Computed values

compound	space group	method	result	experiment
CaFe2(PO4)2	C2/c, No. 15	r2SCAN+U	saturation magnetization 0.29 T	-
Fe3Co	P2/m	DFT (r2SCAN)	saturation magnetization 2.49 T; spin polarization at EF -23 %	Fe3Co (phase not stated): saturation magnetisation = 2.504 T (298 K)
Sc2In3	P4/m, No. 83	DFT (r2SCAN)	saturation magnetization 0.034 T; spin polarization at EF 14 %	-
Gd3CoGe2	Pnma, No. 62	DFT (r2SCAN)	saturation magnetization 1.78 T; spin polarization at EF 82 %	-
Hf2MoMn3	R-3m, No. 166	DFT (r2SCAN)	saturation magnetization 0.49 T; spin polarization at EF 11 %	-
AmHf(BO3)2	R-3c, No. 167	DFT (r2SCAN)	saturation magnetization 0.67 T	-
NaCuCoO4	P2/m, No. 10	r2SCAN+U	saturation magnetization 0.15 T; spin polarization at EF 100 %	-
K4Sc3PaS8	R-3m, No. 166	DFT (r2SCAN)	saturation magnetization 0.052 T; spin polarization at EF 69 %	-
AgPuO(PO4)	C2/c, No. 15	DFT (r2SCAN)	saturation magnetization 0.39 T	-
TiFe2B2	I4/mmm	DFT (r2SCAN)	saturation magnetization 0.93 T; spin polarization at EF 14 %	-
BaCu2RhF8	C2/m, No. 12	DFT (r2SCAN)	saturation magnetization 0.067 T; spin polarization at EF -100 %	-
Mn2P3O10	P-1, No. 2	r2SCAN+U	saturation magnetization 0.46 T	-
Li5VO4F	Cc	r2SCAN+U	saturation magnetization 0.11 T	-
BiPa3S8	R-3m, No. 166	r2SCAN+rVV10	saturation magnetization 0.008 T; spin polarization at EF -19 %	-
FeIr2Zn	P4/mmm	DFT (r2SCAN)	saturation magnetization 0.96 T; spin polarization at EF 46 %	-
Mn5Pd6Ge	C2/m, No. 12	DFT (r2SCAN)	saturation magnetization 0.28 T; spin polarization at EF -6 %	-